Calculated properties

Within AFQMC on cohesion (against r²SCAN), CuGaSnS4 (I-4) is found to have an AFQMC correction to the cohesive energy of 0.08 eV per atom.